Calculated properties

Sr2CaPbTe4 (P2/m) was studied in r²SCAN, where its V/N equals 35.8 Å³ per atom.

LiCaCoH6 (#216) (-2% biaxial strain in the (110) plane) was studied in HSE06, where its calculated E_g^dir equals 4.497 eV.

Within MACE-MPA-0 (machine-learned potential), RbK2TlBr4 (P2/m) (+2.4% biaxial strain in the (001) plane) is found to have a V/N of 39.8 Å³ per atom.

In3GaAlN5 (#160) (-1.5% biaxial strain in the (10-10) plane) was studied in PET-OMat-S (machine-learned potential) (remark: without LO-TO splitting), where its highest Γ-point phonon frequency equals 758 cm^-1.

FeSi2 (#123) was studied in SevenNet-l3i5 (machine-learned potential) (remark: without LO-TO splitting), where its highest Γ-point phonon frequency equals 477 cm^-1.

Na2Mg2Si2O7 (P-31m) was studied in TM, where its V/N equals 10.6 Å³ per atom.

Ba4Ge3O10 (#139) (-0.75% uniaxial strain along [110]) was studied in HSE06, where its strain averaged over the two transverse directions equals 0.160 %.

HfPt2Ag (I4/mmm) was studied in GGA-PBEsol, where its bulk modulus B_0 equals 214 GPa.

V4Ge3Sn (#160) was studied in r²SCAN, where its lowest zone-centre optic mode frequency (negative when imaginary) equals -28.10 cm^-1.

Within r²SCAN, Be2Si2As3P (C2) is found to have a crystal density of 3.734 g/cm³, an average nearest-neighbor distance of 2.232 Å, a cell length a of 11.77 Å, a unit-cell parameter b of 5.283 Å, a c-axis lattice parameter of 5.276 Å and an angle between the a and c axes of the conventional cell of 116.5 deg.

ZrRhPdCu (#47) was studied in PET-OMAD-S (machine-learned potential), where its V/N equals 14.7 Å³ per atom.

Within HSE06, Ag2LiRhH6 (P-3m1) is found to have a calculated band-gap energy of 1.81 eV.

Within HSE06, AgFeI4 (#82) (remark: not the ground state; doubtful: it includes the strain energy of another functional's geometry) is found to have a formation energy per atom of -0.52 eV/atom.

Within HSE06, CdHg2Zn2Te5 (#160) is found to have a calculated E_g^dir of 0.745 eV.

Within r²SCAN+rVV10, MgNiSb (#216) (on the lattice of InNiSb) is found to have a mean density of states in a window of roughly ±0.2 eV centred on E_F of 0.517 states/eV per atom, a Fermi-surface average of v_F of 6.391 10⁵ m/s and a maximum site-projected spin moment of 0.000 μB.

Sc3In3AlN7 (#160) was studied in r²SCAN (remark: without LO-TO splitting), where its highest Γ-point phonon frequency equals 663 cm^-1.

Within BEEF-vdW, Ni2AuAg (#225) (on the lattice of Ni2AuSn) is found to have a net magnetic moment μ of 0.13 μB per atom.

Within optB88-vdW, AgAuN4Te2 (#2) (+1.5% uniaxial strain along [010]) (remark: without LO-TO splitting) is found to have a highest Γ-point phonon frequency of 2303 cm^-1.

LiSe8 (#12) was studied in r²SCAN+D3(BJ) (remark: without LO-TO splitting), where its highest Γ-point phonon frequency equals 373 cm^-1.

Within MVS, antiperovskite Mg3NAs (Pm-3m) is found to have a calculated band-gap energy of 2.45 eV.

HfZrSbP (#160) was studied in HSE06, where its mean density of states in a window of roughly ±0.2 eV centred on E_F equals 0.097 states/eV per atom.

WMoRu4Ag2 (#38) was studied in GGA-PBEsol, where its resistivity ρ at 300 K equals 62.1 μΩ cm.

Within WC, Hf3Ru2Au (#123) (on the lattice of Hf3Ru2Cu) is found to have a calculated band-gap energy of 0.00 eV.

Cr2Ru3Ir3 (#69) was studied in PET-OMat-S (machine-learned potential), where its G_VRH equals 170.3 GPa, its polycrystalline Young's modulus (Hill) equals 418.5 GPa, its frequency of the highest optical mode at Γ in the computed cell equals 231.7 cm^-1, its Poisson's ratio from the Hill-averaged bulk and shear moduli equals 0.229, its longitudinal wave speed c_L in a polycrystal equals 5.686 km s⁻¹ and its S-wave velocity of the polycrystalline material equals 3.373 km s⁻¹.

Within r²SCAN+D3(BJ), AuSeCl (P-1) (remark: doubtful) is found to have a hole eff. mass (directional harmonic avg.) of 1.606 m₀.

Within HSE12s, Sr4ZnTl (#123) is found to have a calculated band-gap energy of 0.00 eV.

Within MACE-MPA-0 (machine-learned potential), ZnSc2HfO6 (#148) is found to have a G_VRH of 51.00 GPa, a polycrystalline Young's modulus (Hill) of 132.9 GPa, an elastic stiffness c11 of 310.8 GPa, an elastic stiffness c12 of 108.9 GPa, an elastic stiffness c13 of 47.35 GPa and an elastic stiffness c33 of 119.8 GPa.

Within vdW-DF2, RhSi2 (Fm-3m) is found to have a calculated band-gap energy of 0.00 eV.

Sc9HfZr2 (Immm) was studied in r²SCAN+SOC, where its V/N equals 24.0 Å³ per atom.

Rb2N3I (#127) was studied in rMS-RPBEl, where its formation energy per atom equals -0.50 eV/atom.

InGaTe (P3m1) was studied in r²SCAN+SOC, where its mean density of states in a window of roughly ±0.2 eV centred on E_F equals 0.307 states/eV per atom and its Fermi-surface average of v_F equals 8.143 10⁵ m/s.

Within PET-OMat-S (machine-learned potential), hexagonal Mg3BN3 (-0.8% biaxial strain in the (10-10) plane) is found to have an E(ε) − E(0) of 0.802 meV atom⁻¹ and an average in-plane stress (σ_xx + σ_yy)/2 (tensile > 0) of -1.341 GPa.